Computed values

[r2SCAN meta-GGA] Sr2Sc2Sn2O [I4/mmm]: phonon mean free path at which the normalized cumulative κ_L reaches 0.5 (BTE with r2SCAN, T = 300 K) = 23.2 nm, four-phonon scattering rate of heat-carrying phonons normalized to their total rate at 300 K (Boltzmann equation, r2SCAN functional) = 13.0 %